According to DFT-PBE, tetragonal AlNiRuTi in P4mm has a volume of 13.6 Å³ per atom. At the PET-MAD-S 1.6 (machine-learned potential) level, rhombohedral InScY2N4 in R-3m (1/1 superlattice) shows a volume of 13.3 Å³ per atom.